DFT results

compound; symmetry; theory; remark; heat of formation [eV per atom]
WMo2AlC2; P63/mmc; LAK; doubtful: it includes the strain energy of another functional's geometry; 0.03